Calculated properties

## amorphous multicomponent oxide with In, Ga and Zn cations in a mole ratio of 1:1:2, Ga atom (bonded to 4 O; 3.28 Å from the defect) at interstitial H (charge -1; as a hydroxyl; nearest metals Ga at 2.4 Å, In at 2.6 Å, Zn at 2.9 Å, Ga at 3.1 Å and Ga at 3.3 Å)
DFT (r2SCAN) results
remark: such values missed their lab check; a learned potential made the glass; metals trap two of the electrons, and in HSE06 such forms are almost never as stable as charge +1; includes a lasting rearrangement of the glass
quadrupole coupling C_Q of ⁷¹Ga: -12.9 MHz
field-gradient asymmetry η: 0.45

## process H$_2$O + GeCl$_3$(OGeH$_3$) → GeH$_3$(OH) + GeCl$_3$(OH) in the aqueous phase, un-ionized molecules at 1 M in pure water, without explicit solvation
PBE0-D3(BJ)/SMD//B3LYP-D4 results
remark: checked against only a few measurements
Gibbs energy of reaction at 25 °C: 3.7 kJ/mol

## α-cristobalite SiO$_2$(101) with 4.9 Q³ silanols/nm², C atom (in C5H5Ru; bonded to H, 2 C and Ru; one of 5 alike) of the adsorbed product of the step O-H* + RuCp2 → O-Ru(C5H5)* + CpH, surface coverage 0.61 nm⁻²
r2SCAN+rVV10 results
remark: the product may have lower forms
bond length C-H: 1.08 Å
bond length C-C: 1.44 Å
bond length C-Ru: 2.08 Å
height above the adsorbate-free surface's top heavy atom: 1.7 Å

## single O adsorbate per surface cell on the (110) surface of CsCl-type IrAl, lateral cell area of 101 Å²
PBEsol + Boltzmann transport results
remark: the same calculation in r2SCAN missed its lab check on pure metals; a wider cell would probably scatter more
diffuseness 1 - p of electron scattering (share of drift momentum lost, 0 if specular): 0.337
added resistivity times thickness per surface of a thick film (averaged over current directions): 13.75 μΩ cm nm
added resistivity times thickness per surface of a thick film (current along [001]): 6.93 μΩ cm nm
added resistivity times thickness per surface of a thick film (current along [1-10]): 20.36 μΩ cm nm
diffuse-scattering cross-section per defect: 10.7 Å²
rise in resistivity times thickness over the clean surface's, scaled to one defect per nm²: 4.36 μΩ cm nm

## clean Pt(111) surface, reaction Hf(NMe2)4 → C8H23HfN4* + H* (by C-H scission; Hf(NMe2)4 = tetrakis(dimethylamido)hafnium) at a full inhibitor layer of trimethoxy(propyl)silane (bound by Si(nPr)(OMe)3 → SiC6H15O3* + ½ H2; 1.8 per nm²), cell footprint 1.67 nm²
rev-vdW-DF2//r2SCAN+rVV10 results
remark: not checked against measurements
transition-state energy (relative to the separated reactants): 0.02 eV
activation barrier (from the adsorbed state): 0.62 eV
shift of the transition-state energy by the inhibitor (inhibited less uninhibited surface, each at its best site): 2.78 eV
reaction energy (from the separated reactants to the adsorbed products): -0.99 eV

## 2H-MoS$_2$ (P63/mmc) with a substitutional P_S density of 7.7×10²⁰ cm⁻³ (2.08% of the S sublattice), layered bulk, neutral dopants in a periodic supercell, undoped r2SCAN+rVV10 lattice parameters, without SOC
TASK on r2SCAN+rVV10 geometries results
remark: not checked against measurements
number of free holes per dopant: 1

## the aqueous cleavage of the Si-O bond of Si(OH)F2-OSiH3 (a cluster model of SiO2) by water (helped by F⁻), 3 further explicit waters, etchant at 1 mol/L, associative path
PBE0-D3(BJ)/SMD//B3LYP-D4 results
remark: this method missed its lab check; the change with temperature is unreliable
log10 of the Eyring rate per bond in s⁻¹ (80 °C, 1 mol/L of etchant): 4.5

## LaF$_3$(s) in P-3c1, etch reaction LaF3(s) + HCOOH(g) → LaF2(HCOO)(g) + HF(g)
RPBE//r2SCAN+rVV10 results
remark: only r2SCAN+rVV10 has a lab check's verdict
overall reaction energy per atom removed: 2.35 eV

## a-In-Zn-O (cation ratio In:Zn = 1:5), O atom (bonded to 4 Zn; to 1 In and 3 Zn without the defect; 2.23 Å from the defect) at interstitial H (charge -1; as a hydroxyl; nearest metals Zn at 2.4 Å, Zn at 2.5 Å, Zn at 2.5 Å, Zn at 2.5 Å and Zn at 2.6 Å)
HSE06 on r2SCAN geometries results
remark: such values missed their lab check; a learned potential made the glass; it may ionize in a larger cell; metals trap two of the electrons, and in HSE06 such forms are almost never as stable as charge +1
quadrupole coupling C_Q of ¹⁷O: 1.98 MHz

## gaseous WO⁺, quartet, cation of: tungsten monoxide
ωB97X-D3(BJ) results
W-O distance: 1.631 Å

## gaseous TiCpF3, name: (cyclopentadienyl)trifluorotitanium
ωB97M-V//ωB97X-D3(BJ) results
Ti 3d share of the extra electron's orbital in the relaxed anion: 76 %
F 2p share of the extra electron's orbital in the relaxed anion: 11 %
share of the extra electron's orbital in the relaxed anion that lies outside the free atoms' occupied shells: 9 %
root-mean-square radius of the extra electron's orbital in the relaxed anion: 1.2 Å

## cleavage of the Hf-O bond in Hf(OH)$_3$-OSi(OH)$_3$ (a model cluster for Hf silicate) by aqueous H$_3$PO$_4$, 3 additional explicit water molecules, 1 M etchant, pathway in which the metal first binds the incoming group
ωB97M-V/C-PCM//B3LYP-D4 results
remark: this method missed its lab check; in ωB97M-V/SMD it lies below a neighboring minimum, so is no barrier from that side; includes the metal's uptake of water; the metal may hold too few waters; forms with a further bridge, which can be much lower, were left out
Gibbs energy of the second transition state relative to the separated reactants (H transfer, 25 °C): -87.9 kJ/mol

## substitutional nitrogen at the O site in the 180° polarization domain wall lying on (010) in Pca2_1 Hf$_{0.5}$Zr$_{0.5}$O$_2$, with the tetragonal pattern reversed and the polar layers in register, which is locally Pbca, cations ordered in planes that alternate along c, at +1% biaxial strain across the polar axis, charge -1, defect at (0.25, 0.25, 0.25) of the non-polar parent's cell, 4-fold O site, one defect per 53 Å² of wall, wall moving with oxygen crossing the cation plane
r2SCAN+rVV10 results
remark: not checked against measurements
barrier for the same area of wall without the defect: 0.780 eV

## anatase TiO2 with 2 Zn for Ti and 2 O vacancies in 8 formula units, lowest arrangement found, stress-free, space group P21, the ideal anatase cell's axes a ≤ b, single domain at 0 K and fixed strain
DFT (LDA) results
remark: the same calculation in r2SCAN+rVV10 missed its lab check; the anatase cell is probably only metastable; the anatase cell is partly reconstructed
permittivity between fields of ±1 MV/cm (along b): 33.4
polarization induced by 1 MV/cm (along b): 2.87 μC/cm²
energy density stored at 1 MV/cm (along b): 1.44 J/cm³

## gaseous RhBr3, name: rhodium tribromide
binary-encounter-Bethe (BEB) theory on Hartree-Fock orbitals with an ωB97M-V threshold results
remark: not checked against measurements; Hartree-Fock's electronic state may differ from DFT's; a ground state's spin is unsure
total electron-impact ionization cross section at 10 eV: 0.177 Å²
total electron-impact ionization cross section at 12 eV: 1.28 Å²
total electron-impact ionization cross section at 15 eV: 3.87 Å²
total electron-impact ionization cross section at 20 eV: 8.01 Å²
total electron-impact ionization cross section at 30 eV: 12.9 Å²
total electron-impact ionization cross section at 50 eV: 16.5 Å²

## polar orthorhombic hafnia in Pca2$_1$, boron incorporated on the oxygen sublattice (BO), 4a site, nearest neighbours 3 Hf + 1 O, d$_{avg}$ = 2.21 Å
G0W0 from r2SCAN + r2SCAN relaxation energies results
remark: a charge may not be stable; the host's gap may be too narrow; not converged with the cell's size; not checked against measurements
transition level above valence band (+2/+1): 3.96 eV
transition level above valence band (+1/0): 4.34 eV

## MeNH2 adsorbed on Si(100)-(2×1), with one Cl on each dimer atom, coverage 0.85 per nm², intact
ωB97M-V//r2SCAN+rVV10 results
remark: not checked against measurements
adsorption energy (negative if bound): -0.47 eV

## a-AlN, one Kr atom, bottleneck of one cell, d(center–nearest atom) = 1.99 Å in the unperturbed host, guest–host d$_{min}$ = 2.35 Å for Kr···Al
r2SCAN+rVV10 results
remark: a learned potential made the glass; bonds of the glass change; a lower path may be missing
length of the hop over the barrier: 1.1 Å
largest net move of an atom of the glass in the hop over the barrier: 1.0 Å
barrier of that single hop from its shallower side (at coarser settings): 0.25 eV
barrier of that single hop from its deeper side (at coarser settings): 0.43 eV

## [TiCl(H$_2$O)$_5$]2+ in water, octahedral, S = 1/2
ωB97M-V/SMD//B3LYP-D4 with 12 explicit outer waters results
total intrinsic atomic orbital charge on the outer waters: 0.75 e

## amorphous CaMgSi$_2$O$_6$ with one added K atom, q = +1, mean over supercells
r2SCAN+rVV10 on r2SCAN geometries results
remark: not checked against measurements; a learned potential made the glass
barrier to migrate 10 Å from its lowest site: 2.36 eV

## single Ni_Al defect 4.0 Å beneath the Al-terminated Al$_3$Ti(110) surface, Ni moves off-site on relaxation
r2SCAN+rVV10 on rescaled rev-vdW-DF2 geometries results
remark: the same calculation in rev-vdW-DF2 missed its lab check on pure metals
substitution energy (Ni taken from ferromagnetic solid Ni, Al returned to solid Al): 1.08 eV

## tetragonal BaTiO3 in P4mm, interstitial Ru
hybrid DFT (HSE06) results
remark: the perfect host is probably unstable at 0 K; a lower state may be missing; less sure for a partly filled d or f shell; the host's gap is unsure; this method missed its lab check
transition level above valence band (+1/0): 3.02 eV
transition level below conduction band (+1/0): 0.35 eV

## an isolated pair of neutral Ru and Ir atoms, lowest electronic state found, relative to the separate atoms
scalar-relativistic r2SCAN results
remark: not checked against measurements
interaction energy (0.9 Å apart): 401.7 eV
interaction energy (1 Å apart): 239.7 eV

## interstitial hydrogen at the coincidence interface joining Si-terminated NiSi$_2$(111) and Ta-terminated WC-type TaN(0001), most stable site, solute coverage 1 atom per 0.88 nm², 7:12 coincidence cell, 10.9° rotation, TaN strained -1% and -1%
DFT (r2SCAN) results
remark: an idealized interface, with no sites tried inside the TaN
shortest H-Ta distance from the solute: 1.92 Å
shortest H-Ni distance from the solute: 2.25 Å
shortest H-N distance from the solute: 2.44 Å
shortest H-Si distance from the solute: 2.47 Å
Bader charge of the H solute: -0.52 e
Voronoi volume of the H solute: 10.2 Å³

## layered hexagonal (held flat) Al0.67Sc0.33N with Ge on 6.25% of the cation sites and compensating vacancies on 2.08% of the cation sites, stress-free, one quasi-random Al28Sc16Ge3N48 cell
DFT (LDA) results
remark: not checked against measurements
energy relative to the wurtzite phase: 56.6 meV per formula unit

## β-Si$_3$N$_4$(0001) surface terminated with 6.0 OH nm⁻² and 6.0 NH nm⁻², H2 adsorbed on a full inhibitor layer of (dimethylamino)trimethylsilane (bound by SiMe3(NMe2) + H* → SiC3H9* + C2H7N; 2.0 per nm²), 1.50 nm² periodic slab, gas held at 10 Pa
transition-state theory on ωB97M-V//r2SCAN+rVV10 results
remark: r2SCAN+rVV10 missed its lab check on layers' densities and losses; the slab has a lower form
log10 of the equilibrium fractional coverage by the intact molecule, ignoring reactions (250 °C): -6.9

## Ru(0001)-(2×2)-O (0.25 ML, hcp sites), reaction MoO2Cl2 → MoO2Cl* + Cl*, cell footprint 1.01 nm²
RPBE//r2SCAN+rVV10 results
remark: not checked against measurements
reaction energy (from the separated reactants to the adsorbed products, with the surface annealed): -1.06 eV

## 4H-SiC(0001), with one OH on each top Si atom, ordered monolayer of the silanetriol C12H28O3Si (O-H* + R-Si(OH)3 → O-Si(OH)2R* + H2O, R = dodecyl), molecular coverage 4.88 nm⁻², 2 per periodic cell
optB88-vdW on rev-vdW-DF2 geometries results
remark: this kind of calculation missed its lab check; on the hexagonally stacked one of this polytype's two terraces; such changes were mostly too negative; the silanes aren't cross-linked
change in work function on coating (the step in the vacuum level, with no band bending): -0.05 eV

## graphene-supported Ta_5 cluster, energetically preferred 3D or upright adsorption geometry
r2SCAN+rVV10 results
shortest Ta-Ta distance within the cluster: 2.61 Å
shortest distance to a surface C atom: 2.33 Å
net Bader charge on the cluster: 1.91 e
net Hirshfeld spin moment on the cluster: 1.6 μB
adhesion energy against the free cluster frozen in this shape (positive if bound): 3.72 eV

## hexagonal tantalum nitride in P$\bar{6}$m2, molybdenum at an interstitial site (Mo$_\text{i}$)
RPBE on r2SCAN geometries results
remark: not checked against measurements; a lower, disordered structure isn't counted
solution energy (against bulk Mo): 12.63 eV

## gaseous SiFBr3, name: tribromofluorosilane
binary-encounter-Bethe (BEB) theory on Hartree-Fock orbitals with an ωB97M-V threshold results
remark: not checked against measurements
total electron-impact ionization cross section at 12 eV: 0.149 Å²
total electron-impact ionization cross section at 15 eV: 1.93 Å²
total electron-impact ionization cross section at 20 eV: 5.38 Å²
total electron-impact ionization cross section at 30 eV: 9.92 Å²
total electron-impact ionization cross section at 50 eV: 13.4 Å²
total electron-impact ionization cross section at 70 eV: 14.0 Å²

## gas-phase reaction PI2 → PI + I
a collision-limit estimate on r2SCAN-D4//PBE0-D3(BJ) results
remark: not checked against measurements
log10 of an upper bound on the high-pressure rate constant in s⁻¹ (200 °C): -6.6
log10 of an upper bound on the high-pressure rate constant in s⁻¹ (300 °C): -2.7
log10 of an upper bound on the high-pressure rate constant in s⁻¹ (400 °C): 0.0